We ran r2SCAN+U on MnFeO3 [Cc] and found that its incompressibility is 189 GPa.